Computed values

Compound, Case, Theory, Remark, Result
gaseous Hdmap, name: 1-dimethylamino-2-propanol, r²SCAN-D4//ωB97X-D3(BJ), this method's mean absolute error is over its lab check's limit, vertical ionization energy 8.36 eV
gaseous Co(NMe2)2, name: bis(dimethylamido)cobalt, ωB97M-V//ωB97X-D3(BJ), not checked against measurements; spin-contaminated, vertical ionization energy 7.00 eV
gaseous TiCl4(CO), name: carbonyltetrachlorotitanium, r²SCAN-D4//ωB97X-D3(BJ), not checked against measurements, vertical ionization energy 10.83 eV; adiabatic ionization energy 10.22 eV; vertical electron affinity 1.98 eV; adiabatic electron affinity 2.69 eV; anion vertical detachment energy 2.95 eV
gaseous In(O)H, name: hydridooxoindium, r²SCAN-D4//ωB97X-D3(BJ), not checked against measurements, vertical ionization energy 9.27 eV; adiabatic ionization energy 9.02 eV; adiabatic electron affinity 1.04 eV; anion vertical detachment energy 1.90 eV
gaseous Hf(NMe2), name: (dimethylamido)hafnium, B2GP-PLYP-D3(BJ)//ωB97X-D3(BJ), not checked against measurements; spin-contaminated, vertical ionization energy 5.98 eV
gaseous MoCl4(OEt), name: tetrachloro(ethoxo)molybdenum, ωB97M-V//ωB97X-D3(BJ), not checked against measurements; far from the other functionals, vertical ionization energy 9.11 eV
gaseous AlCl2(NSi2H6), name: dichloro(disilylamido)aluminium, B2GP-PLYP-D3(BJ)//ωB97X-D3(BJ), -, vertical ionization energy 10.17 eV
gaseous Mo(CO)4(N2), name: tetracarbonyl(dinitrogen)molybdenum, r²SCAN-D4//ωB97X-D3(BJ), -, vertical ionization energy 8.47 eV